Relaxed structures from a DFT study of Cd on B's site at the B core of the 30° Shockley partial in BAs (F-43m)

They can include metastable forms and reference structures, such as a clean host or a free molecule. Learned potentials proposed many of the starting structures, and made any amorphous part.

The defect in the perfect supercell (As288B287Cd, net moment 1 μB), relaxed in r2SCAN:
576
Lattice="17.5808 -16.5754 0 17.5808 16.5754 0 0 0 13.5337" pbc="T T T"
As 17.581 -14.502 0
B 19.532 -13.815 0.001
As 13.673 -11.734 0
As 19.528 -11.744 0.002
B 21.479 -11.058 0.002
B 15.627 -11.046 0
As 9.767 -8.974 -0.001
As 15.624 -8.976 0
As 21.474 -8.985 0.005
B 11.72 -8.285 0
B 17.576 -8.288 0.001
B 23.423 -8.298 0.007
As 11.72 -6.214 0
As 17.572 -6.217 0.001
As 23.374 -6.217 0.037
B 7.816 -5.523 -0.001
B 13.672 -5.525 0
B 19.522 -5.526 0.004
B 25.302 -5.537 0.034
As 7.816 -3.452 -0.001
As 13.674 -3.454 0
As 19.53 -3.454 0.001
B 3.909 -2.763 -0.001
B 9.768 -2.763 0
B 15.627 -2.766 0.001
B 21.482 -2.762 0.001
B 27.328 -2.686 0.023
As 3.907 -0.692 -0.001
As 9.768 -0.692 0
As 15.629 -0.695 0.001
As 21.486 -0.69 0
As 27.328 -0.635 0.026
B 0.003 0.001 0
B 5.861 -0.003 0.001
B 11.722 -0.003 0.001
B 17.581 -0.003 0.001
B 23.438 0.004 0
B 29.303 0.018 0
As 5.858 2.067 0.001
As 11.722 2.068 0.001
As 17.583 2.068 0
As 23.44 2.076 -0.001
As 29.302 2.086 0.001
B 7.813 2.756 0.003
B 13.678 2.753 0.001
B 19.535 2.761 0
B 25.391 2.774 0
B 31.257 2.773 -0.001
As 7.808 4.825 0.002
As 13.68 4.821 0.004
As 19.537 4.833 0
As 25.393 4.843 -0.001
B 9.766 5.52 0.005
B 15.632 5.519 0.002
B 21.489 5.526 -0.001
B 27.347 5.531 -0.001
As 9.763 7.591 0.006
As 15.636 7.591 0.002
As 21.491 7.598 -0.001
B 17.588 8.285 0
B 23.443 8.291 -0.001
As 17.594 10.358 0
B 13.739 11.042 0.041
B 15.628 13.814 -0.001
B 11.752 8.217 0.054
As 11.883 10.232 0.253
B 16.603 -13.812 1.691
As 16.6 -11.741 1.692
As 22.461 -11.744 1.694
B 18.552 -11.052 1.693
B 12.696 -11.045 1.692
As 12.695 -8.975 1.692
As 18.549 -8.981 1.694
As 24.411 -8.983 1.695
B 8.791 -8.284 1.691
B 14.648 -8.286 1.692
B 20.498 -8.291 1.697
As 8.793 -6.213 1.69
As 14.646 -6.216 1.692
As 20.48 -6.218 1.706
As 26.364 -6.223 1.69
B 10.744 -5.524 1.691
B 16.598 -5.527 1.693
B 22.416 -5.527 1.715
B 28.329 -5.533 1.744
As 4.886 -3.452 1.69
As 10.745 -3.453 1.691
As 16.602 -3.456 1.692
As 22.455 -3.453 1.695
As 28.327 -3.45 1.682
B 6.839 -2.763 1.691
B 12.697 -2.764 1.692
B 18.554 -2.764 1.693
B 24.413 -2.761 1.689
B 30.28 -2.758 1.69
As 0.98 -0.689 1.691
As 6.838 -0.692 1.692
As 12.698 -0.694 1.692
As 18.557 -0.693 1.692
As 24.414 -0.684 1.693
As 30.278 -0.685 1.69
B 2.932 0 1.692
B 8.791 -0.004 1.693
B 14.653 -0.007 1.692
B 20.51 -0.001 1.692
B 26.357 0.04 1.708
B 32.232 0.004 1.69
As 2.93 2.071 1.692
As 8.791 2.066 1.694
As 14.655 2.063 1.694
As 20.512 2.071 1.691
As 26.363 2.098 1.701
As 32.231 2.075 1.691
B 4.883 2.76 1.693
B 10.745 2.754 1.695
B 16.607 2.757 1.693
B 22.464 2.765 1.691
B 28.322 2.774 1.693
As 10.746 4.823 1.697
As 16.61 4.828 1.693
As 22.466 4.836 1.691
As 28.324 4.843 1.692
B 6.834 5.52 1.694
B 12.714 5.48 1.716
B 18.561 5.522 1.692
B 24.417 5.531 1.691
As 12.722 7.531 1.726
As 18.565 7.595 1.691
As 24.419 7.602 1.69
B 8.786 8.281 1.696
B 14.664 8.277 1.7
B 20.516 8.288 1.691
As 14.711 10.356 1.718
As 20.52 10.36 1.69
B 16.647 11.049 1.708
B 22.471 11.052 1.69
As 16.612 13.123 1.692
B 18.563 13.814 1.691
As 17.58 -14.503 3.383
B 19.533 -13.814 3.384
As 13.671 -11.739 3.383
As 19.531 -11.742 3.384
B 21.484 -11.052 3.385
B 15.624 -11.05 3.384
As 9.766 -8.973 3.383
As 15.622 -8.979 3.384
As 21.481 -8.98 3.386
B 11.719 -8.285 3.383
B 17.573 -8.289 3.386
B 23.435 -8.29 3.386
As 11.719 -6.214 3.383
As 17.566 -6.217 3.389
As 23.429 -6.217 3.386
B 7.818 -5.523 3.382
B 13.67 -5.525 3.383
B 19.513 -5.527 3.392
B 25.389 -5.528 3.383
As 7.816 -3.452 3.383
As 13.673 -3.455 3.384
As 19.528 -3.454 3.386
As 25.393 -3.454 3.38
As 31.258 -3.452 3.381
B 3.912 -2.761 3.383
B 9.769 -2.763 3.384
B 15.626 -2.767 3.383
B 21.482 -2.761 3.386
B 27.348 -2.759 3.376
As 3.91 -0.69 3.383
As 9.769 -0.693 3.384
As 15.629 -0.698 3.383
As 21.484 -0.689 3.385
As 27.344 -0.682 3.381
As 33.209 -0.689 3.381
B 0.001 0 3.382
B 5.862 -0.001 3.384
B 11.722 -0.005 3.385
B 17.581 -0.004 3.384
B 23.437 0.003 3.384
B 29.3 0.005 3.381
As 5.861 2.071 3.384
As 11.723 2.064 3.386
As 17.584 2.067 3.383
As 23.439 2.076 3.384
As 29.299 2.077 3.382
B 13.683 2.741 3.393
B 7.814 2.759 3.385
B 19.536 2.761 3.383
B 25.388 2.78 3.388
B 31.253 2.766 3.382
As 7.813 4.831 3.385
As 13.687 4.804 3.397
As 19.539 4.832 3.382
As 25.391 4.847 3.386
B 9.768 5.519 3.387
B 15.635 5.514 3.388
B 21.49 5.526 3.382
B 27.346 5.532 3.383
As 9.766 7.591 3.387
As 15.641 7.587 3.388
As 21.493 7.598 3.381
B 11.724 8.275 3.39
B 17.593 8.284 3.386
B 23.444 8.292 3.381
As 11.724 10.355 3.417
As 17.611 10.357 3.392
As 23.448 10.363 3.381
B 13.684 11.051 3.384
B 19.555 11.05 3.388
As 19.541 13.123 3.383
B 15.632 13.813 3.381
B 16.603 -13.812 5.074
As 16.601 -11.741 5.075
As 22.463 -11.742 5.076
B 18.554 -11.051 5.075
B 12.695 -11.047 5.074
As 12.694 -8.976 5.075
As 18.552 -8.98 5.076
As 24.414 -8.979 5.077
B 8.791 -8.283 5.074
B 14.646 -8.287 5.075
B 20.505 -8.289 5.077
As 8.792 -6.213 5.074
As 14.642 -6.216 5.076
As 20.501 -6.217 5.077
As 26.367 -6.217 5.078
B 10.744 -5.524 5.075
B 16.591 -5.527 5.076
B 22.457 -5.527 5.077
B 28.321 -5.523 5.075
As 4.889 -3.452 5.074
As 10.744 -3.454 5.075
As 16.6 -3.456 5.076
As 22.462 -3.453 5.076
As 28.324 -3.45 5.072
B 6.841 -2.762 5.075
B 12.697 -2.765 5.076
B 18.553 -2.763 5.076
B 24.417 -2.763 5.075
B 30.279 -2.76 5.072
As 0.979 -0.69 5.074
As 6.84 -0.691 5.075
As 12.699 -0.696 5.076
As 18.556 -0.692 5.076
As 24.416 -0.689 5.074
As 30.277 -0.687 5.072
B 2.932 0 5.074
B 8.793 -0.002 5.076
B 14.655 -0.014 5.077
B 20.508 0.001 5.075
B 26.369 0.006 5.072
B 32.231 0.002 5.073
As 2.93 2.072 5.075
As 8.792 2.069 5.076
As 14.659 2.051 5.077
As 20.511 2.072 5.075
As 26.368 2.081 5.073
As 32.23 2.074 5.074
B 4.884 2.761 5.076
B 10.746 2.757 5.077
B 16.609 2.753 5.076
B 22.462 2.766 5.074
B 28.322 2.769 5.073
As 10.746 4.828 5.078
As 16.614 4.825 5.076
As 22.465 4.838 5.074
As 28.322 4.84 5.074
B 6.836 5.523 5.077
B 12.704 5.51 5.078
B 18.565 5.52 5.075
B 24.415 5.538 5.074
As 12.705 7.583 5.078
As 18.57 7.591 5.074
As 24.418 7.605 5.074
B 8.789 8.285 5.078
B 14.657 8.283 5.075
B 20.521 8.288 5.074
As 14.666 10.357 5.072
As 20.533 10.36 5.073
B 16.62 11.05 5.073
B 22.478 11.052 5.074
As 16.61 13.123 5.072
B 18.563 13.813 5.073
As 11.726 10.358 6.733
As 17.58 -14.503 6.765
B 19.534 -13.813 6.766
As 13.671 -11.738 6.765
As 19.532 -11.742 6.767
B 21.485 -11.052 6.768
B 15.624 -11.049 6.766
As 9.766 -8.973 6.765
As 15.622 -8.978 6.766
As 21.482 -8.98 6.768
B 11.719 -8.284 6.766
B 17.574 -8.289 6.766
B 23.436 -8.289 6.769
As 11.718 -6.214 6.767
As 17.567 -6.217 6.764
As 23.431 -6.216 6.768
B 7.818 -5.523 6.767
B 13.67 -5.525 6.768
B 19.515 -5.527 6.761
B 25.39 -5.527 6.773
As 7.816 -3.452 6.767
As 13.673 -3.455 6.768
As 19.529 -3.454 6.766
As 25.394 -3.453 6.77
As 31.259 -3.451 6.763
B 3.913 -2.761 6.765
B 9.769 -2.763 6.767
B 15.626 -2.767 6.769
B 21.483 -2.761 6.766
B 27.348 -2.757 6.767
As 3.91 -0.69 6.766
As 9.769 -0.693 6.767
As 15.629 -0.698 6.769
As 21.484 -0.689 6.765
As 27.344 -0.68 6.763
As 33.21 -0.689 6.764
B 0.002 0.001 6.765
B 5.863 0 6.766
B 11.722 -0.005 6.768
B 17.581 -0.004 6.768
B 23.437 0.003 6.764
B 29.3 0.006 6.763
As 5.861 2.071 6.767
As 11.723 2.065 6.768
As 17.584 2.067 6.768
As 23.439 2.077 6.764
As 29.299 2.078 6.764
B 13.682 2.743 6.763
B 7.815 2.76 6.768
B 19.536 2.761 6.768
B 25.388 2.782 6.758
B 31.253 2.766 6.765
As 7.814 4.832 6.769
As 13.687 4.808 6.759
As 19.539 4.832 6.768
As 25.391 4.848 6.761
B 9.768 5.52 6.769
B 15.635 5.515 6.764
B 21.49 5.526 6.767
B 27.346 5.532 6.764
As 9.767 7.593 6.769
As 15.642 7.588 6.762
As 21.493 7.598 6.767
B 11.723 8.278 6.766
B 17.594 8.285 6.762
B 23.444 8.292 6.767
As 17.614 10.358 6.753
As 23.448 10.363 6.767
B 13.686 11.052 6.76
B 19.557 11.05 6.758
As 19.542 13.123 6.764
B 15.633 13.814 6.763
As 20.483 -6.217 8.448
B 22.42 -5.526 8.441
B 28.332 -5.527 8.407
B 26.356 0.045 8.434
As 26.362 2.101 8.444
B 12.713 5.486 8.443
As 12.721 7.542 8.433
As 14.72 10.359 8.424
B 16.651 11.05 8.435
B 16.603 -13.811 8.457
As 16.601 -11.74 8.457
As 22.462 -11.743 8.459
B 18.553 -11.052 8.458
B 12.696 -11.044 8.457
As 12.695 -8.974 8.457
As 18.55 -8.981 8.457
As 24.412 -8.981 8.46
B 8.791 -8.284 8.458
B 14.648 -8.286 8.458
B 20.5 -8.29 8.457
As 8.792 -6.213 8.459
As 14.647 -6.215 8.459
As 26.368 -6.22 8.467
B 10.744 -5.524 8.459
B 16.598 -5.527 8.459
As 4.887 -3.452 8.458
As 10.745 -3.453 8.459
As 16.602 -3.456 8.46
As 22.456 -3.453 8.456
As 28.328 -3.444 8.46
B 6.839 -2.763 8.458
B 12.697 -2.764 8.46
B 18.555 -2.764 8.459
B 24.414 -2.76 8.461
B 30.281 -2.756 8.454
As 0.981 -0.688 8.456
As 6.838 -0.692 8.458
As 12.698 -0.693 8.46
As 18.558 -0.693 8.459
As 24.414 -0.682 8.454
As 30.279 -0.683 8.455
B 2.933 0.001 8.457
B 8.792 -0.003 8.459
B 14.653 -0.006 8.46
B 20.51 0 8.459
B 32.233 0.004 8.456
As 2.93 2.072 8.458
As 8.791 2.067 8.459
As 14.655 2.063 8.46
As 20.512 2.071 8.459
As 32.231 2.076 8.456
B 4.883 2.761 8.459
B 10.745 2.756 8.459
B 16.607 2.757 8.459
B 22.464 2.765 8.457
B 28.322 2.775 8.453
As 10.746 4.826 8.459
As 16.61 4.829 8.459
As 22.466 4.837 8.458
As 28.324 4.844 8.455
B 6.834 5.522 8.46
B 18.562 5.523 8.458
B 24.417 5.532 8.457
As 18.565 7.595 8.457
As 24.419 7.602 8.458
B 8.787 8.284 8.46
B 14.665 8.279 8.451
B 20.517 8.288 8.457
As 20.52 10.36 8.457
B 22.471 11.052 8.458
As 16.615 13.124 8.453
B 18.565 13.816 8.455
As 11.894 10.25 9.896
As 17.581 -14.501 10.149
B 19.533 -13.815 10.149
As 13.674 -11.733 10.148
As 19.529 -11.743 10.149
B 15.627 -11.046 10.149
As 9.767 -8.974 10.149
As 15.624 -8.976 10.15
As 21.475 -8.984 10.149
B 11.72 -8.285 10.15
B 23.425 -8.296 10.149
As 23.381 -6.216 10.122
B 19.523 -5.526 10.149
B 25.312 -5.533 10.127
As 31.258 -3.447 10.143
B 3.909 -2.763 10.149
B 27.326 -2.673 10.116
As 3.907 -0.692 10.149
As 21.486 -0.69 10.15
As 33.214 -0.683 10.147
As 27.326 -0.627 10.113
B 0.004 0.002 10.147
B 5.861 -0.003 10.15
B 23.438 0.004 10.149
B 29.303 0.021 10.143
As 23.44 2.076 10.149
As 29.302 2.088 10.145
B 25.391 2.774 10.146
B 31.258 2.774 10.148
As 25.393 4.843 10.149
B 21.489 5.526 10.149
B 27.347 5.531 10.149
As 15.636 7.591 10.149
As 21.491 7.598 10.149
B 11.749 8.23 10.111
B 17.588 8.286 10.148
B 23.443 8.291 10.149
As 17.595 10.358 10.146
As 23.445 10.362 10.15
B 13.75 11.044 10.097
B 19.544 11.05 10.149
As 19.538 13.122 10.149
B 15.631 13.816 10.145
B 21.48 -11.057 10.15
B 17.577 -8.288 10.15
As 11.72 -6.214 10.15
As 17.573 -6.217 10.15
B 7.816 -5.523 10.15
B 13.672 -5.525 10.151
As 7.816 -3.452 10.15
As 13.674 -3.454 10.151
As 19.53 -3.454 10.15
As 25.391 -3.449 10.154
B 9.768 -2.763 10.151
B 15.627 -2.766 10.151
B 21.483 -2.762 10.15
As 9.768 -0.692 10.151
As 15.629 -0.695 10.151
B 11.722 -0.003 10.152
B 17.581 -0.003 10.151
As 5.858 2.068 10.151
As 11.722 2.069 10.152
As 17.583 2.069 10.151
B 7.813 2.757 10.15
B 13.678 2.753 10.152
B 19.535 2.761 10.15
As 7.809 4.827 10.152
As 13.68 4.822 10.15
As 19.537 4.833 10.15
B 9.766 5.523 10.152
B 15.632 5.519 10.15
As 9.763 7.597 10.152
B 16.613 -13.797 11.841
As 22.444 -11.766 11.843
As 16.607 -11.731 11.841
B 12.696 -11.045 11.841
B 18.557 -11.046 11.842
As 12.696 -8.975 11.841
As 18.554 -8.977 11.843
As 24.374 -9.039 11.845
B 8.791 -8.284 11.841
B 14.648 -8.286 11.842
B 20.504 -8.289 11.843
As 8.792 -6.213 11.841
As 14.647 -6.215 11.842
As 20.496 -6.216 11.843
B 10.744 -5.524 11.842
B 16.598 -5.526 11.843
B 22.444 -5.525 11.845
Cd 28.306 -5.514 11.843
As 4.886 -3.452 11.841
As 10.745 -3.453 11.842
As 16.602 -3.455 11.843
As 22.458 -3.453 11.842
As 28.331 -3.12 11.829
B 6.839 -2.762 11.842
B 12.697 -2.764 11.843
B 18.555 -2.764 11.843
B 24.41 -2.758 11.842
B 30.317 -2.675 11.836
As 0.975 -0.693 11.841
As 6.838 -0.691 11.842
As 12.698 -0.693 11.843
As 18.558 -0.693 11.842
As 24.415 -0.685 11.841
As 30.32 -0.63 11.838
B 2.927 -0.006 11.841
B 8.792 -0.002 11.843
B 14.653 -0.006 11.843
B 20.51 0 11.842
B 26.364 0.019 11.839
B 32.258 0.043 11.839
As 2.923 2.062 11.842
As 8.791 2.07 11.843
As 14.654 2.064 11.843
As 20.512 2.072 11.842
As 26.367 2.087 11.84
As 32.247 2.099 11.84
B 4.872 2.746 11.843
B 10.745 2.76 11.844
B 16.607 2.758 11.843
B 22.464 2.765 11.841
B 28.323 2.771 11.84
As 10.745 4.833 11.844
As 16.608 4.83 11.843
As 22.465 4.837 11.841
As 28.324 4.841 11.841
B 6.806 5.484 11.845
B 12.703 5.518 11.845
B 18.561 5.523 11.842
B 24.417 5.531 11.841
As 12.707 7.588 11.846
As 18.563 7.595 11.841
As 24.419 7.601 11.841
B 8.721 8.221 11.847
B 14.659 8.281 11.842
B 20.515 8.288 11.841
As 14.662 10.352 11.839
As 20.52 10.36 11.841
B 16.612 11.047 11.839
B 22.47 11.052 11.841
As 16.604 13.121 11.839
B 18.558 13.811 11.84
As 26.058 -6.333 11.852
As 25.389 -3.453 13.529
As 31.253 -3.45 13.532
As 33.212 -0.684 13.532
As 23.445 10.362 13.532
B 19.544 11.05 13.532
As 19.537 13.122 13.532
